When orthorhombic PaAuBa<sub>2</sub>Te<sub>5</sub> (Cmc2<sub>1</sub>) is calculated with r2SCAN+rVV10, the protactinium 5f band centre (filled states only, valence band top at zero) is -1.45 eV, the Te 5s orbital occupancy per atom is 1.8, the tellurium 5s band centre (filled states only, valence band top at zero) is -10.79 eV, the Te 5p orbital occupancy per atom is 4.7 and the tellurium 5p band centre (filled states only, valence band top at zero) is -2.32 eV.

When RbBiBe2Cl8 (R-3) is calculated with r2SCAN+rVV10, the chlorine 3p band centre (filled states only, valence band top at zero) is -1.95 eV.

We ran r2SCAN+rVV10 on CsCeCuI6 (C2) and found that its copper 3d band centre (filled states only, valence band top at zero) is -1.29 eV, its I 5p orbital occupancy per atom is 5.3 and its iodine 5p band centre (filled states only, valence band top at zero) is -1.88 eV.

When monoclinic CeBaNa<sub>2</sub>Cl<sub>8</sub> (P2/m) is calculated with r2SCAN+rVV10, the chlorine 3p band centre (filled states only, valence band top at zero) is -1.83 eV.

We ran r2SCAN+rVV10 on KLaSe4 (P4/nbm) and found that its selenium 4p band centre (filled states only, valence band top at zero) is -2.73 eV.

We ran r2SCAN+rVV10 on tetragonal CuYTe<sub>2</sub> (P-42<sub>1</sub>m) and found that its tellurium 5p band centre (filled states only, valence band top at zero) is -2.76 eV.

We ran r2SCAN meta-GGA on orthorhombic NbCu<sub>2</sub>KS<sub>4</sub> (Ama2) and found that its sulfur 3p band centre (filled states only, valence band top at zero) is -3.08 eV.

We ran r2SCAN+rVV10 on CuAlCr4Te8 (F-43m) and found that its tellurium 5s band centre (filled states only, valence band top at zero) is -11.54 eV, its Te 5p orbital occupancy per atom is 4.5 and its tellurium 5p band centre (filled states only, valence band top at zero) is -3.13 eV.

We ran r2SCAN+U+rVV10 on cubic CrCuTl<sub>2</sub>Br<sub>6</sub> (Fm-3m) and found that its chromium 3d band centre (filled states only, valence band top at zero) is -2.69 eV, its Br 4p orbital occupancy per atom is 5.4 and its bromine 4p band centre (filled states only, valence band top at zero) is -2.57 eV.

We ran r2SCAN+rVV10 on InTeI (P21/c) and found that its tellurium 5p band centre (filled states only, valence band top at zero) is -1.93 eV, its I 5p orbital occupancy per atom is 5.3 and its iodine 5p band centre (filled states only, valence band top at zero) is -1.41 eV.

We ran r2SCAN+rVV10 on Na2MnHf2Te6 (C2/m) and found that its tellurium 5p band centre (filled states only, valence band top at zero) is -2.53 eV.

We ran r2SCAN+rVV10 on Tl$_{2}$ZnSnS$_{4}$ (I$\bar{4}$2m) and found that its tin 5s band centre (filled states only, valence band top at zero) is -8.55 eV, its Sn 5p orbital occupancy per atom is 2.0, its S 3p orbital occupancy per atom is 4.7 and its sulfur 3p band centre (filled states only, valence band top at zero) is -2.48 eV.

We ran r2SCAN+rVV10 on monoclinic USr<sub>2</sub>Rb<sub>3</sub>Se<sub>6</sub> (C2/m) and found that its selenium 4p band centre (filled states only, valence band top at zero) is -1.23 eV.

We ran r2SCAN+rVV10 on trigonal Pb<sub>2</sub>Br<sub>3</sub>Cl (P3m1) and found that its chlorine 3p band centre (filled states only, valence band top at zero) is -2.09 eV.

When orthorhombic In<sub>2</sub>MnCl<sub>4</sub> (Pbam) is calculated with r2SCAN+U+rVV10, the chlorine 3p band centre (filled states only, valence band top at zero) is -3.45 eV.

When orthorhombic UICl<sub>2</sub> (Cmcm) is calculated with r2SCAN+rVV10, the chlorine 3p band centre (filled states only, valence band top at zero) is -4.90 eV.

We ran r2SCAN+rVV10 on AuIn$_{5}$Te$_{8}$ (C2) and found that its tellurium 5s band centre (filled states only, valence band top at zero) is -11.32 eV, its Te 5p orbital occupancy per atom is 4.3 and its tellurium 5p band centre (filled states only, valence band top at zero) is -2.83 eV.

We ran r2SCAN+rVV10 on Cs2CaGeBr6 (Fm-3m) and found that its bromine 4p band centre (filled states only, valence band top at zero) is -1.72 eV.

We ran r2SCAN+rVV10 on monoclinic In<sub>2</sub>Cs<sub>3</sub>P<sub>3</sub> (P2<sub>1</sub>/m) and found that its phosphorus 3p band centre (filled states only, valence band top at zero) is -1.43 eV.

We ran r2SCAN+rVV10 on monoclinic GaNaSeS (Cc) and found that its sulfur 3p band centre (filled states only, valence band top at zero) is -2.05 eV.

When CuMgInTe3 (Cm) is calculated with r2SCAN+rVV10, the tellurium 5s band centre (filled states only, valence band top at zero) is -11.38 eV, the Te 5p orbital occupancy per atom is 4.8 and the tellurium 5p band centre (filled states only, valence band top at zero) is -2.90 eV.

We ran r2SCAN+rVV10 on In<sub>2</sub>Te<sub>5</sub>(I) and found that its tellurium 5p band centre (filled states only, valence band top at zero) is -2.35 eV.

When monoclinic Cu<sub>2</sub>SrGeS<sub>4</sub> (C2) is calculated with r2SCAN meta-GGA, the sulfur 3p band centre (filled states only, valence band top at zero) is -3.81 eV.

We ran r2SCAN+rVV10 on MnGe6Se8 (R-3) and found that its selenium 4p band centre (filled states only, valence band top at zero) is -3.03 eV.

When trigonal InZnTlCl<sub>6</sub> (P312) is calculated with r2SCAN+rVV10, the indium 5s band centre (filled states only, valence band top at zero) is -6.78 eV, the In 5p orbital occupancy per atom is 1.4, the Cl 3p orbital occupancy per atom is 5.5 and the chlorine 3p band centre (filled states only, valence band top at zero) is -2.10 eV.

When triclinic Ag<sub>2</sub>SiTeS<sub>4</sub> (P1) is calculated with r2SCAN+rVV10, the tellurium 5p band centre (filled states only, valence band top at zero) is -3.33 eV, the S 3p orbital occupancy per atom is 4.7 and the sulfur 3p band centre (filled states only, valence band top at zero) is -3.23 eV.

When Cs2YbMgAs2 (P-4m2) is calculated with r2SCAN+rVV10, the arsenic 4s band centre (filled states only, valence band top at zero) is -10.75 eV, the As 4p orbital occupancy per atom is 4.4 and the arsenic 4p band centre (filled states only, valence band top at zero) is -2.62 eV.

We ran r2SCAN meta-GGA on orthorhombic HfCrCuSe<sub>4</sub> (Imma) and found that its selenium 4p band centre (filled states only, valence band top at zero) is -3.46 eV.

When trigonal Pa<sub>3</sub>TeI<sub>7</sub> (P3m1) is calculated with r2SCAN+rVV10, the tellurium 5p band centre (filled states only, valence band top at zero) is -2.27 eV, the I 5p orbital occupancy per atom is 5.1 and the iodine 5p band centre (filled states only, valence band top at zero) is -3.66 eV.

We ran r2SCAN+rVV10 on monoclinic TlIBr<sub>4</sub> (C2/c) and found that its bromine 4p band centre (filled states only, valence band top at zero) is -1.98 eV.

We ran r2SCAN meta-GGA on Ga4AsP3 (P-43m) and found that its arsenic 4p band centre (filled states only, valence band top at zero) is -2.84 eV, its P 3p orbital occupancy per atom is 3.7 and its phosphorus 3p band centre (filled states only, valence band top at zero) is -3.18 eV.

When monoclinic VRbP<sub>2</sub>S<sub>7</sub> (C2) is calculated with r2SCAN+rVV10, the sulfur 3p band centre (filled states only, valence band top at zero) is -3.09 eV.